We ran r2SCAN on HSE06 geometries on the (Ge_Zr–Y_Zr) defect complex in monoclinic zirconium(IV) oxide (space group P21/c, no. 14) (charge 0, spin 1/2, about C1 symmetry, nucleus: O with 3 Zr at 2.06 to 2.15 Å, 2.76 Å from the atom with the most spin) (remark: a lower, rearranged state exists) and found that its quadrupole coupling eQVzz/h of ¹⁷O is -0.44 MHz and its net spin on the atom (in its Voronoi cell) is 0.021 electrons.
When the (Ga_Al–Zn_Al) defect complex in α-aluminum(III) oxide (space group R-3c, no. 167) (charge +1, spin 1, about C1 symmetry, nucleus: O with 3 Al at 1.89 to 1.96 Å and 1 Zn at 2.07 Å, 2.63 Å from the atom with the most spin) is calculated with r2SCAN on HSE06 geometries (remark: HSE06, which gave the structure, may spread the hole too far), the quadrupole coupling eQVzz/h of ¹⁷O is -4.24 MHz and the net spin on the atom (in its Voronoi cell) is 0.252 electrons.
When Li on Ga's site next to N on O's site in beta-Ga2O3 (space group C2/m) (charge 0, spin 1/2, on the O site with 3 Ga at a mean 1.91 Å and the Ga site with 6 O at a mean 2.00 Å, about C1 symmetry, nucleus: O with 3 Ga at 1.83 to 1.94 Å, 2.83 Å from the atom with the most spin) is calculated with r2SCAN on HSE06 geometries, the quadrupole coupling eQVzz/h of ¹⁷O is 6.59 MHz and the net spin on the atom (in its Voronoi cell) is 0.019 electrons.
We ran r2SCAN on HSE06 geometries on a Ni_Ge center in rutile germanium(IV) oxide (space group P42/mnm, no. 136) (charge -2, spin 1, about D2h symmetry, nucleus: O with 2 Ge at 1.81 Å and 1 Ni at 1.99 Å, 1.99 Å from the atom with the most spin, mean of 4 alike) (remark: the sign means little, as η is near 1) and found that its quadrupole coupling eQVzz/h of ¹⁷O is -6.99 MHz.
When the (N_O–W_Hf) defect complex in hafnium zirconate (space group Pc, no. 7) (polar orthorhombic phase, Hf and Zr in alternate (001) planes, charge 0, spin 1/2, on the O site with 2 Hf and 1 Zr at a mean 2.11 Å, about C1 symmetry, nucleus: O with 1 Hf at 2.02 Å and 2 Zr at 2.03 to 2.14 Å, 2.77 Å from the atom with the most spin) is calculated with r2SCAN on HSE06 geometries (remark: the sign means little, as η is near 1), the quadrupole coupling eQVzz/h of ¹⁷O is -0.81 MHz.
We ran r2SCAN on HSE06 geometries on a Cd_Sn center in rutile tin(IV) oxide (space group P42/mnm, no. 136) (charge -1, spin 1/2, about C2h symmetry, nucleus: O with 2 Sn at 2.04 Å and 1 Cd at 2.15 Å, with the most spin, mean of 2 alike) and found that its quadrupole coupling eQVzz/h of ¹⁷O is 7.94 MHz and its net spin on the atom (in its Voronoi cell) is 0.241 electrons.
When the (F_O–O_N) defect complex in sinoite (disilicon dinitride oxide) (charge +1, spin 1/2, about C1 symmetry, nucleus: O with 2 Si at 1.60 to 1.64 Å, 3.51 Å from the atom with the most spin) is calculated with r2SCAN on HSE06 geometries (remark: this charge is never the stable one), the quadrupole coupling eQVzz/h of ¹⁷O is -5.38 MHz and the net spin on the atom (in its Voronoi cell) is 0.019 electrons.
When the (N_O–Sr_Hf) defect complex in monoclinic hafnium(IV) oxide (space group P21/c, no. 14) (charge +2, spin 1/2, on the O site with 3 Hf at a mean 2.08 Å, about C1 symmetry, nucleus: O with 4 Hf at 2.09 to 2.28 Å, 2.43 Å from the atom with the most spin) is calculated with r2SCAN on HSE06 geometries, the quadrupole coupling eQVzz/h of ¹⁷O is -0.96 MHz and the net spin on the atom (in its Voronoi cell) is 0.019 electrons.
When a Mn_Ti center in rutile (titanium(IV) oxide) (charge -1, spin 2, about D2h symmetry, nucleus: O with 2 Ti at 1.89 to 1.98 Å and 1 Mn at 1.95 Å, 1.95 Å from the atom with the most spin, mean of 4 alike) is calculated with r2SCAN on HSE06 geometries, the quadrupole coupling eQVzz/h of ¹⁷O is -2.95 MHz and the net spin on the atom (in its Voronoi cell) is 0.007 electrons.
We ran DD-PBE0 on HSE06 geometries on the (Ti_Hf–V_Si) defect complex in zircon-type hafnium(IV) silicate (charge -1, spin 1/2, about C2v symmetry, nucleus: O with 1 O at 1.31 Å and 2 Hf at 2.14 to 2.81 Å, with the most spin, mean of 2 alike) (remark: the sign means little, as η is near 1) and found that its quadrupole coupling eQVzz/h of ¹⁷O is -14.0 MHz.
We ran DD-PBE0 on HSE06 geometries on Mo on In's site in bixbyite In2O3 (space group Ia-3) (charge +1, spin 1, on the In site with 6 O at a mean 2.19 Å, about C2 symmetry, nucleus: O with 1 Mo at 2.01 Å and 3 In at 2.24 to 2.30 Å, 2.01 Å from the atom with the most spin, mean of 2 alike) (remark: the sign means little, as η is near 1) and found that its quadrupole coupling eQVzz/h of ¹⁷O is 2.76 MHz.
We ran r2SCAN on HSE06 geometries on Zr on Si's site next to Zr on Si's site in alpha-quartz SiO2 (space group P3221) (charge -1, spin 1/2, about C1 symmetry, nucleus: O with 1 Si at 1.59 Å and 1 Zr at 1.97 Å, 1.97 Å from the atom with the most spin) (remark: a lower, rearranged state exists) and found that its quadrupole coupling eQVzz/h of ¹⁷O is -2.49 MHz and its net spin on the atom (in its Voronoi cell) is 0.021 electrons.
When the (Hf_Y–N_O) defect complex in cubic yttrium sesquioxide (charge +1, spin 1/2, on the Y site with 6 O at a mean 2.28 Å, about C1 symmetry, nucleus: O with 1 Hf at 2.11 Å and 3 Y at 2.36 to 2.38 Å, 2.77 Å from the atom with the most spin) is calculated with r2SCAN on HSE06 geometries, the quadrupole coupling eQVzz/h of ¹⁷O is 1.09 MHz and the net spin on the atom (in its Voronoi cell) is 0.056 electrons.
When F on O's site next to interstitial H in ZrSiO4 (space group I41/amd) (charge +1, spin 1/2, about C1 symmetry, nucleus: O with 1 Si at 1.61 Å and 2 Zr at 2.21 to 2.23 Å, 2.21 Å from the atom with the most spin) is calculated with HSE06 hybrid DFT (remark: this charge is never the stable one; the sign means little, as η is near 1), the quadrupole coupling eQVzz/h of ¹⁷O is -2.66 MHz and the field-gradient asymmetry η is 1.
When a Mn_Mg center in B1 magnesium monoxide (charge +1, spin 2, about D4h symmetry, nucleus: O with 1 Mn at 1.98 Å and 5 Mg at 2.12 to 2.26 Å, 1.98 Å from the atom with the most spin, mean of 4 alike) is calculated with r2SCAN on HSE06 geometries, the quadrupole coupling eQVzz/h of ¹⁷O is -2.99 MHz and the net spin on the atom (in its Voronoi cell) is 0.020 electrons.